* gallium monoarsenide, Si–vacancy defect pair (Si<sub>Ga</sub>–V<sub>Ga</sub>), charge 0, spin 1, about C1 symmetry, nucleus: As with 4 Ga at 2.45 to 2.48 Å, 4.02 Å from the atom with the most spin: HSE06 (remark: the ground state is unsure; the isotropic part lacks core polarization; in a test radical the isotropic part was over 25% off the all-electron value) ⁷⁵As principal hyperfine coupling constant of smallest magnitude 5.84 MHz, ⁷⁵As principal hyperfine coupling constant of intermediate magnitude 6.49 MHz, ⁷⁵As principal hyperfine coupling constant of largest magnitude 32.9 MHz